Compound & System & Functional & Remark & Result \\
\hline
Ga in place of one Mo atom 1.5 Å below the Si-terminated Mo3Si(110) surface & Ga relaxes off the site & rev-vdW-DF2 & this method missed its lab check on pure metals & substitution energy of Ga for Mo (Ga referenced to gas-phase GaH$_{3}$ minus 3/2 H$_{2}$, Mo to solid Mo) -0.87 eV; impurity segregation energy, E(this site) − E(same site type 4.1 Å deep) -0.86 eV \\
gas-phase dissociation of the loosely bound CHF$_{2}$I⁻ complex into CHF$_{2}$⁻ and I & - & ωB97M-V//ωB97X-D3(BJ) & not checked against measurements & ΔE of dissociation at 0 K 2.59 eV \\
amorphous InGaZnO4 (cooled at 3 K/ps) & In atom (neighbours O at 2.09, 2.13, 2.24, 2.26, 2.27 and 2.29 Å; nearest metal Ga at 3.07 Å; 4.62 Å from the defect) at an O vacancy (charge +1; the missing O was bonded to 3 In; nearest metals In at 1.8 Å, In at 2.3 Å, In at 2.4 Å, Ga at 2.9 Å and Ga at 3.5 Å) & r2SCAN & not checked against measurements; a learned potential made the glass; it may ionize in a larger cell; this method's Ga and In couplings were 30 to 70% too small in two measured radicals; the isotropic part lacks core polarization; this form is never the stable one in HSE06 & ¹¹⁵In isotropic hyperfine coupling constant 143 MHz; A$_{min}$(¹¹⁵In) (hyperfine principal value of smallest magnitude) 141 MHz; principal hyperfine parameter A$_{ii}$ of ¹¹⁵In (second largest in magnitude) 141 MHz; ¹¹⁵In HFCC (largest-magnitude principal component) 146 MHz \\
SiH$_{3}$OH* on W(110) & - & detailed balance with unit sticking on r²SCAN+rVV10//rev-vdW-DF2 & the same calculation in rev-vdW-DF2 missed its lab check on binding energies; some starts fell apart, so it may be short-lived & lg(k$_{des}$/s⁻¹) at T = 200 °C -18.1; lg(k$_{des}$/s⁻¹) at T = 300 °C -12.0; lg(k$_{des}$/s⁻¹) at T = 400 °C -7.6 \\
gaseous Zn(OH)⁺ & singlet, cation of: hydroxozinc & ωB97X-D3(BJ) & - & harm. freq. (mode 1/3, ascending) 705 cm⁻¹; harm. freq. (mode 2/3, ascending) 872 cm⁻¹; harm. freq. (mode 3/3, ascending) 3807 cm⁻¹ \\
thermal ALD of molybdenum films on Mo(110) from MoOF$_{4}$, with HCHO as the second reactant & doses: 10 Pa for 2 s then 100 Pa for 10 s, with 5 s purges & a mean-field microkinetic model on RPBE//rev-vdW-DF2 (worse than guessing on published processes) & this model missed its lab check; saturation is unsure, as dense layers rebuild the surface; no growth of Mo, with solid C favoured; that may be false, as this functional puts deposition too far uphill & net Mo atom uptake per ALD cycle at 200 °C 0.00 atoms/nm²; net Mo atom uptake per ALD cycle at 300 °C 0.00 atoms/nm² \\
SiFI2(ads) → SiI2(ads) + F(ads) on Ni-terminated δ-Ni2Si(100) (axes b < a < c) & - & rev-vdW-DF2 & - & F-Si bond length in the transition state (breaking bond) 2.10 Å; magnitude of the imaginary vibrational wavenumber at the saddle point, slab kept rigid 229 cm⁻¹; q$_{Bader}$(ads) at the TS -0.38 e; zero-point energy contribution to the forward activation barrier -0.04 eV \\
amorphous indium gallium zinc oxide with an atomic ratio of In:Ga:Zn = 5:1:6 & O atom (of those within 4 Å) whose 1s level changes most at an O vacancy (charge 0) & r²SCAN with a full core hole & such values missed their lab check; a learned potential made the glass; some sites may ionize in a larger cell; some sites include a lasting rearrangement of the glass & average shift in the center of gravity of the O K-edge absorption spectrum relative to the same atom without the defect (15 sites) 0.01 eV; change in centroid energy of an atom's O K-edge absorption on introducing the defect, lowest of 15 sites -0.40 eV; ΔE$_{centroid}$ (O K-edge XAS, same atom with defect minus without, max over 15 sites) 0.27 eV; site-to-site variation in the centroid shift of the oxygen K-edge absorption spectrum (1σ, 15 sites) 0.18 eV \\